At the HSE06 ΔSCF on r2SCAN geometries level, Ca replacing Al adjacent to Si replacing Al in sapphire (Al$_{2}$O$_{3}$) (charge -2, atom: Ca with 6 O at 2.06 to 2.34 Å, part of the defect) (remark: such values missed their lab check, which had only other elements) shows a Ca 2p core-level binding energy shift relative to substitutional Ca on the Al site in charge state -1 of -0.10 eV.
At the r2SCAN ΔSCF level, a vacancy of F next to a vacancy of F in CaF2 in Fm-3m (charge 0, atom: Ca with 6 F at 2.34 to 2.35 Å, 2.4 Å from the defect) (remark: such values missed their lab check, which had only other elements) shows a change in calcium 2p binding energy from its perfect-crystal value of -1.70 eV, a Ca 2p initial-state CLS vs. defect-free bulk of -0.29 eV and a final-state term of the Ca 2p CLS (referenced to the defect-free bulk) of -1.41 eV.
According to r2SCAN ΔSCF, Ca replacing Y adjacent to Ge replacing Y in cubic Y$_{2}$O$_{3}$ (charge 0, on the Y site with 6 O at 2.25 to 2.33 Å, atom: Ca with 6 O at 2.27 to 2.62 Å, part of the defect) (remark: such values missed their lab check, which had only other elements) has a Ca 2p core-level binding energy shift relative to substitutional Ca on the Y site in charge state -1 of 0.47 eV, an initial-state Ca 2p binding-energy shift with respect to the Ca_Y defect with charge -1 of 0.51 eV and a final-state component of the Ca 2p CLS (vs. Ca_Y with q = -1) of -0.04 eV.
According to PBEsol ΔSCF on r2SCAN geometries, Ca replacing Al adjacent to Ti replacing Al in wurtzite AlN in P6$_{3}$mc (charge 0, atom: Ca with 4 N at 2.19 to 2.23 Å, part of the defect) (remark: such values missed their lab check, which had only other elements) has a Ca 2p core-level binding energy shift relative to substitutional Ca on the Al site in charge state -1 of 0.67 eV.